Q: What does r2SCAN give for an In atom (bonded to 6 O; 3.63 Å from the defect) at an O vacancy with one H 2.6 Å away (charge -1; as H on metal; the missing O was bonded to 3 In and 1 Ga; the metals nearest to the vacant site are In at 1.7 Å, Ga at 2.2 Å, In at 2.2 Å, Ga at 2.5 Å and Ga at 3.5 Å) in amorphous In-Ga oxide (In:Ga = 2:1) (remark: such values missed their lab check, which had only other elements; a learned potential made the glass; metals trap two of the electrons, and in HSE06 such forms are almost never as stable as charge +1; the sign means little, as η is near 1)?
A: The C_Q (e²qQ/h) of ¹¹⁵In is -77 MHz and the EFG tensor asymmetry is 0.98.

Task: estimate the LAK on r2SCAN geometries result for an In atom (bonded to 6 O at 2.12 to 2.25 Å) in a-In-Zn-O (cation ratio In:Zn = 5:1) (non-defective cell, melt-quench realization 4) (remark: such values missed their lab check, which had only other elements; a learned potential made the glass).
Answer: C_Q (e²qQ/h) of ¹¹⁵In 149 MHz